Simulation summary

We ran PBE+U on SrV2Sb2O7 (R32) and found that its formation energy from the elements is -2.3 eV/atom.